First-principles data

r2SCAN meta-GGA predicts that the (010) surface of Ag2MgSiTeSe3 (Cm) has a surface energy of 0.43 J/m². r2SCAN meta-GGA gives the (10-11) surface of SrZrTeO6 (P312) (remark: may be polar) a surface energy of 0.98 J/m². r2SCAN+U+rVV10 gives the (10-11) face of Nb3TiO6 (R-3) a surface energy of 1.09 J/m². r2SCAN meta-GGA predicts that the (01-11) face of VNbGeC (P-3m1) has a surface energy of 2.01 J/m². r2SCAN meta-GGA predicts that the (201) surface of CaAuGa (Pnma) has a surface energy of 0.92 J/m². r2SCAN meta-GGA predicts that the (101) face of ZnCu2SiSe2S2 (P1) has a surface energy of 0.45 J/m². r2SCAN meta-GGA predicts that the (001) face of Ti3MgLa2Ca2O12 (P1) has a surface energy of 1.30 J/m². r2SCAN meta-GGA predicts that the (0001) surface of LiGdTe2 (R-3m) (remark: may be polar) has a surface energy of 0.67 J/m².